PBEsol run on Pt2AlGa (space group P4/mmm) (remark: doubtful: the cell and its end members may not have kept one structure) finished: E_mix (ref. PtAl and PtGa, both Pm-3m) = 10.43 meV/atom